Simulation summary

* SiH₂I₂* → SiHI₂* + H* on I-precovered, Si-terminated NbSi₂(10-12) (5.2 I/nm²), 1.53 nm² cell: RPBE//rev-vdW-DF2 (remark: the surface itself rearranges) Ea of the reverse step, with the products adsorbed apart as the reference 0.88 eV